Simulation summary

## hexagonal N6Nb5Ta (P-6m2), 5 GPa
GGA-PBE results
theoretical band gap: 0.00 eV